First-principles data

Calculations on a Mg-on-Al substitution in lithium aluminate (LiAlO2) (space group P3m1) (1 in 9) with PBEsol yield an a-axis length of 3.063 Å, a c of 4.910 Å, an avg. dopant–NN distance (4 neighbors) of 2.040 Å and a volumetric strain based on volume per atom of 0.176 %.
With PBE, we obtain for a (11-20) slab of Cd2SSe (space group P3m1) (8.4 Å film) an electron affinity χ of 4.17 eV.
With LDA, we obtain for a sheet of GaS an ionization potential of 6.30 eV.
With PBE+D3(BJ), we obtain for a 2D slab of β-indium monoselenide (1 layer) a lowest optical-branch frequency at the BZ center (negative for an imaginary mode) of 35.82 cm-1.